First-principles data

Compound  System  Functional  Remark  Result
bare Ru(0001) surface  ordered monolayer of the phosphonic acid C7H9O3P (R-PO(OH)2 → RPO3H* + ½ H2, R = benzyl), 3.17 molecules per nm², 1 per cell  BEEF-vdW on rev-vdW-DF2 geometries  not checked against measurements  reaction energy per molecule (from the uncoated surface and the gas, negative if favourable) -1.72 eV; work function of the uncoated surface 5.23 eV
bare Pt(111) surface  ordered monolayer of the carboxylic acid C8H8O2 (R-COOH → RCOO* + ½ H2, R = benzyl), 5 molecules per nm², 2 per cell  optB88-vdW on rev-vdW-DF2 geometries  not checked against measurements  reaction energy per molecule (from the uncoated surface and the gas, negative if favourable) -0.77 eV
bare wurtzite ZnO(10-10)  ordered monolayer of the sulfonic acid C4H10O3S (R-SO3H → RSO3* + H*, R = butyl, H* on a surface anion), 2.98 molecules per nm², 1 per cell  rev-vdW-DF2  not checked against measurements  reaction energy per molecule (from the uncoated surface and the gas, negative if favourable) -3.05 eV; reaction energy per area (from the uncoated surface and the gas, negative if favourable) -9.1 eV/nm²
bare NiAl(110)  ordered monolayer of the thiol C11H25NS (R-SH → RS* + ½ H2, R = 11-aminoundecyl), 3.46 molecules per nm², 2 per cell  r2SCAN+rVV10 on rev-vdW-DF2 geometries  not checked against measurements  reaction energy per molecule (from the uncoated surface and the gas, negative if favourable) -2.20 eV; work function of the uncoated surface 4.87 eV
bare Ni(111) surface  ordered monolayer of the sulfonic acid C6H6O3S (R-SO3H → RSO3* + ½ H2, R = phenyl), 3.85 molecules per nm², 2 per cell  rev-vdW-DF2  not checked against measurements  reaction energy per molecule (from the uncoated surface and the gas, negative if favourable) -1.35 eV; reaction energy per area (from the uncoated surface and the gas, negative if favourable) -5.2 eV/nm²; work function of the uncoated surface 5.37 eV
clean AlN(10-10)  ordered monolayer of the thiol C10H5F17S (R-SH → RS* + H*, R = 1H,1H,2H,2H-perfluorodecyl, H* on a surface anion), 2.16 molecules per nm², 1 per cell  BEEF-vdW on rev-vdW-DF2 geometries  not checked against measurements  reaction energy per molecule (from the uncoated surface and the gas, negative if favourable) -3.49 eV
clean TiC(100)  ordered monolayer of the carboxylic acid C7H6O2 (R-COOH → RCOO* + ½ H2, R = phenyl), 3.57 molecules per nm², 1 per cell  r2SCAN+rVV10 on rev-vdW-DF2 geometries  not checked against measurements  reaction energy per molecule (from the uncoated surface and the gas, negative if favourable) -1.38 eV; work function of the uncoated surface 4.56 eV
bare rutile GeO2(110)  ordered monolayer of the thiol C18H38S (R-SH → RS* + H*, R = octadecyl, H* on a surface anion), 3.74 molecules per nm², 2 per cell  rev-vdW-DF2  not checked against measurements; sensitive to the slab's thickness  reaction energy per molecule (from the uncoated surface and the gas, negative if favourable) -2.70 eV; reaction energy per area (from the uncoated surface and the gas, negative if favourable) -10.1 eV/nm²
bare Ti(0001) surface  ordered monolayer of the amine C12H27N (R-NH2 → RNH2*, R = dodecyl), 3.85 molecules per nm², 2 per cell  r2SCAN+rVV10 on rev-vdW-DF2 geometries  not checked against measurements; r2SCAN+rVV10's magnetism here may be an artefact; without spin, though the layer may be magnetic  reaction energy per molecule (from the uncoated surface and the gas, negative if favourable) -2.23 eV
bare rutile TiO2(110)  ordered monolayer of the phosphonic acid C7H9O3P (R-PO(OH)2 → RPO3H* + H*, R = benzyl, H* on a surface anion), 5.23 molecules per nm², 2 per cell  r2SCAN+rVV10 on rev-vdW-DF2 geometries  not checked against measurements; sensitive to the slab's thickness; not every molecule is bonded to the surface; protons moved, so the layer isn't quite the equation's product  reaction energy per molecule (from the uncoated surface and the gas, negative if favourable) -2.27 eV
clean GaN(10-10)  ordered monolayer of the carboxylic acid C5H10O2 (R-COOH → RCOO* + H*, R = butyl, H* on a surface anion), 2.43 molecules per nm², 2 per cell  BEEF-vdW on rev-vdW-DF2 geometries  not checked against measurements  reaction energy per molecule (from the uncoated surface and the gas, negative if favourable) -3.41 eV
Ta-terminated (0001) face of θ-TaN  ordered monolayer of the carboxylic acid C11H5F17O2 (R-COOH → RCOO* + ½ H2, R = 1H,1H,2H,2H-perfluorodecyl), 2.69 molecules per nm², 1 per cell  optB88-vdW on rev-vdW-DF2 geometries  not checked against measurements; the uncoated surface has a lower, rebuilt form; a carboxylate has bent over, and binds through its carbon too  reaction energy per molecule (from the uncoated surface and the gas, negative if favourable) -4.54 eV